First-principles data

compound & symmetry & system & method & specific surface energy [J m-2] \\
\hline
half-Heusler ZrCoBi(100) slab & - & treated as non-magnetic & r2SCAN+rVV10 & 1.97 \\
Zr3GeN2 & P63/mmc & (10-11) surface & r²SCAN & 1.73 \\
tetragonal palladium telluride (PdTe) & P4$_{2}$/m & (112) slab & r2SCAN+rVV10 & 0.73 \\
Hg3TeS2 & Cc & (101) surface & r2SCAN+rVV10 & 0.31 \\
hexagonal intermetallic CaPd$_{5}$(11-21) slab & P6/mmm & - & r²SCAN & 1.39 \\
tetragonal copper zinc aluminum sulfide (CuZn$_{2}$AlS$_{4}$) & I-42m & (110) slab & r²SCAN & 0.61 \\
orthorhombic Cu$_{2}$CdSiSe$_{4}$(010) slab & Pmn2$_{1}$ & - & r2SCAN+rVV10 & 0.32 \\
orthorhombic niobium gallium carbide (Nb$_{4}$GaC$_{2}$) & Cmcm & (001) slab & r²SCAN & 2.37 \\
monoclinic silver gold sulfide (AgAuS$_{2}$) & C2/m & (100) slab & r²SCAN & 0.14 \\
trigonal Hf$_{6}$CO(11-22) slab & P-31c & - & r²SCAN & 2.11 \\
tetragonal intermetallic RuAl$_{2}$(001) slab & I4/mmm & - & r²SCAN & 1.77 \\
tetragonal molybdenum germanide (Mo$_{5}$Ge$_{3}$) & I4/mcm & (211) slab & r²SCAN & 1.92 \\